Simulation summary

- Al3 Mn1 Rh2 (space group #123), -0.75% biaxial strain in the (001) plane: SevenNet-0 (machine-learned potential) E_strain 0.570 meV/atom, mean in-plane stress σ_∥ (positive = tensile) -0.869 GPa
- CuAu-ordered CuAlSe2 (space group P-4m2), +1.6% uniaxial strain along [110], other dimensions held: LDA E_strain 1.245 meV/atom, uniaxial stress σ (positive in tension) 1.231 GPa
- As1 Ga4 N3 (space group #156), +3% biaxial strain in the (10-10) plane, other dimensions held: GFN1-xTB (tight binding) E_strain 15.58 meV/atom, mean in-plane stress σ_∥ (positive = tensile) 4.961 GPa
- Be4 O3 S1 (space group #38), +2% biaxial strain in the (001) plane: SevenNet-0 (machine-learned potential) E_strain 7.417 meV/atom, mean in-plane stress σ_∥ (positive = tensile) 6.479 GPa
- kesterite-type Cu2ZnGeTe4, -0.5% biaxial strain in the (001) plane: PBEsol E_strain 0.277 meV/atom, mean in-plane stress σ_∥ (positive = tensile) -0.338 GPa
- Al3 As1 Sb2 (space group #119), +1.5% uniaxial strain along [001]: PET-OMat-S+D3(BJ) (machine-learned potential) E_strain 1.011 meV/atom, uniaxial stress σ (positive in tension) 0.849 GPa
- Nb1 O6 Pb2 Ti1 (space group #123), +1% biaxial strain in the (001) plane: CHGNet 0.3.0 (machine-learned potential) E_strain 2.402 meV/atom, mean in-plane stress σ_∥ (positive = tensile) 2.682 GPa
- tetragonal scheelite BiVO4, -3% biaxial strain in the (110) plane: r2SCAN E_strain 15.93 meV/atom, mean in-plane stress σ_∥ (positive = tensile) -6.702 GPa
- PtNiCuAl3 (space group P3m1), +2.4% uniaxial strain along [1-100]: r²SCAN+rVV10 (remark: doubtful) E_strain 2.635 meV/atom
- Al4 As2 P1 Sb1 (space group #111), +2.4% uniaxial strain along [110], other dimensions held: r2SCAN E_strain 5.638 meV/atom, uniaxial stress σ (positive in tension) 3.116 GPa
- ZnAl2O4 spinel, -2.25% uniaxial strain along [111]: r2SCAN E_strain 5.442 meV/atom, uniaxial stress σ (positive in tension) -8.179 GPa
- 4H-SnS2 (space group #186), +4.5% biaxial strain in the (0001) plane: r²SCAN+D3(BJ) E_strain 41.77 meV/atom, mean in-plane stress σ_∥ (positive = tensile) 6.082 GPa